Computed values

crystal  space group  system  theory  remark  result
Mg2MoInO6  R3  Li substituting for Mg (site 1 of 2), 1 in 8  DFT-r2SCAN  -  total magnetic moment per cell 3 μB; maximum spin magnetic moment on a single atom 0.522 μB
tetragonal Au4HfMn  P4/mmm, No. 123  -  DFT-HSE06  -  density of states within about 0.2 eV of the Fermi energy 0.274 states/eV per atom; spin polarisation in the vicinity of the Fermi level 27.79 %; maximum spin magnetic moment on a single atom 4.435 μB
orthorhombic perovskite F3FeNa  -  (001) face, slab thickness = 8.1 Å  SevenNet-l3i5 (machine-learned potential)  -  γ_surf 0.43 J/m²
hexagonal RbS4TlY2  P-6m2, No. 187  -  DFT-HSE06  -  theoretical bandgap energy 2.85 eV
tetragonal MgNaSb  P4/nmm, No. 129  substitutional Sn impurity at the Sb site (Sn_{Sb}), 1-in-16 replacement  PET-OMat-S (machine-learned potential)  -  substitution energy 1.07 eV
monoclinic AsRuSe  P2_1/c, No. 14  (010) face, slab thickness = 9.1 Å  DFT-HSE06  -  theoretical minimum direct band gap 0.565 eV
orthorhombic Al3Ni5  Pbam, No. 55  (100) face, slab thickness = 4.9 Å  BLYP  -  theoretical bandgap energy 0.00 eV
B2 AlIr  Pm-3m, No. 221  substitutional Ge impurity at the Ir site (Ge_{Ir}), 1-in-16 replacement  AM05  doubtful: it includes the strain energy of another functional's geometry  substitution energy 3.13 eV
In5AlNP5  Cm  neutral In vacancy (site 1 of 5), 24-atom cell, from the pure elements  DFT (LDA)  doubtful: it includes the strain energy of another functional's geometry  defect formation energy 4.44 eV
Nb5WMo4  P4/mmm  (101) surface, 9.4 Å film  DFT-r2SCAN  -  density of states within about 0.2 eV of the Fermi energy 0.864 states/eV per atom
In7As5Sb2  C2/m  Sn substituting for Sb, 1 in 4  HSE03  -  density of states within about 0.4 eV of the Fermi energy 0.445 states/eV per atom
tetragonal CoFe2MnNi2  P4mm, No. 99  -  DFT-PBEsol  -  lowest Γ-point phonon frequency excluding acoustic modes (imaginary reported as negative) 116.7 cm^-1
CaRhBi  Pnma  (010) surface, 7.0 Å film  r2SCAN+SOC  -  density of states within about 0.2 eV of the Fermi energy 0.701 states/eV per atom
trigonal CsKNa2Te2  P-3m1, No. 164  (10-10) face, slab thickness = 9.3 Å  DFT-HSE06  -  theoretical bandgap energy 1.97 eV
monoclinic BaMgSr2  C2/m, No. 12  neutral interstitial C atom (C_{i}), 32 atoms per supercell, pure elements as reference  DFT-r2SCAN  -  defect formation energy 1.27 eV
monoclinic Co4Mn2Pd2Pt  C2/m, No. 12  -  SevenNet-l3i5 (machine-learned potential)  -  θ_D from the mean sound velocity 316.1 K